{"compound": "Li2VNbO6", "space_group": "Fm-3m", "method": "r²SCAN", "remark": "doubtful", "m_e* [m₀]": 0.44}
{"compound": "ZnBeSeTe", "space_group": "P3m1", "method": "r²SCAN", "m_e* [m₀]": 0.18}
{"compound": "magnesium metaniobate", "space_group": "P2_12_12", "method": "PBEsol", "remark": "doubtful", "m_e* [m₀]": 1.64}
{"compound": "lutetium orthotantalate", "space_group": "P2_1", "method": "PBEsol", "m_e* [m₀]": 1.72}
{"compound": "PbZn2S2Se", "space_group": "P3m1", "method": "WC", "m_e* [m₀]": 1.23}
{"compound": "MgHg3Zn4S8", "space_group": "Pm", "system": "+1.5% uniaxial strain along [100]", "method": "LDA", "m_e* [m₀]": 0.09}
{"compound": "Zn4S3Te", "space_group": "Cm", "method": "PBEsol", "m_e* [m₀]": 0.15}
{"compound": "GeSi9", "space_group": "R3m", "system": "+3% biaxial strain in the (0001) plane, other dimensions held", "method": "PBEsol", "m_e* [m₀]": 0.28}
{"compound": "Ga2S2Te", "space_group": "I4_1md", "system": "+0.8% isotropic strain within the (001) plane", "method": "LDA", "m_e* [m₀]": 0.38}
{"compound": "LaBiAl2O6", "space_group": "P4/mmm", "system": "cell parameters taken from LaYAl2O6", "method": "r²SCAN", "m_e* [m₀]": 0.44}
{"compound": "Lu2Se3", "space_group": "R-3c", "system": "on the lattice of Lu2S3", "method": "r²SCAN", "m_e* [m₀]": 0.62}
{"compound": "Ag2TaNbO6", "space_group": "R3", "method": "PBE", "remark": "doubtful", "m_e* [m₀]": 1.04}